Computed values

r²SCAN+rVV10 run on clean Cu(111) surface, full inhibitor layer of benzaldehyde (bound by benzaldehyde → C7H5O* + ½ H2), 1.48 nm² supercell, coverage of 4.7 molecules/nm² (remark: the full layer is unfavourable at 200 °C and 100 Pa; this layer may not form) finished: ⟨d(O–Cu)⟩ for bonds to the surface = 2.08 Å, ⟨d(C–Cu)⟩ for bonds to the surface = 1.94 Å, mean q_B of the largest adsorbed fragment of each molecule = -0.43 e, Δμ_z of the cell relative to the uninhibited surface, with z along the outward normal and positive meaning positive end outward = 1.53 e Å